Simulation summary

| formula | functional | remark | distance to the nearest Nb atom (at its lowest site) [Å] | height above the clean surface's outermost atom (at its lowest site) [Å] | Bader charge (at its lowest site) [e] | magnitude of its Hirshfeld spin moment (at its lowest site) [μB] |
|---|---|---|---|---|---|---|
| a single Cu adatom on two layers of pseudomorphic Nb on W(110) | r2SCAN+rVV10 | the added element's arrangement is assumed | 2.57 | 1.98 | -0.42 | 0.00 |